Cu₈In (P-31m) by DFT (r2SCAN) => bulk modulus 144 GPa
Pt₆Si₅ (100) surface (P2₁/m) by DFT (r2SCAN) => surface energy 1.5 J/m²
Ca₃Bi₄ (120) surface (Fdd2) by DFT (r2SCAN) => surface energy 0.5 J/m²
Th₃Mn (Cmcm) by DFT (r2SCAN) => volume 29 Å³ per atom
Nb₄SiC₂ (Cmcm) by r2SCAN, for the best-conducting or the mean polarisation (remark: above a zero of ε1 at 0.28 eV that is too damped to count) => energy of the lowest plasmon for the best-conducting or the mean polarisation 21.85 eV
Cr₄SnSe₈ (F-43m) by DFT (r2SCAN) => volume 23 Å³ per atom
CaIrO3-type Fe₂O₃ by HSE06, on the structure from r2SCAN+U, of the electrons alone, at long wavelengths => birefringence 0.277, refractive index 2.665 [measured: Fe2O3 (hematite, R-3c): size of the birefringence 0.28 (at 589 nm, approximate), refractive index 3.22 (at 589 nm)]
Cd₂ZnTe₃ (Cc), temperature: 900, bands: hse06, carriers: holes, doping: 19 by AMSET without the carriers' screening of phonons (r2SCAN's bands fitted to HSE06's, without spin-orbit coupling) => share of polar phonons in the pure crystal's scattering of holes at 900 K 87 %, rate at which polar phonons scatter holes in the pure crystal at 900 K 196.1 per ps, conductivity with 10¹⁹ holes per cm³ at 900 K by AMSET 19 S/cm, Seebeck coefficient with 10¹⁹ holes per cm³ at 900 K by AMSET 505 μV/K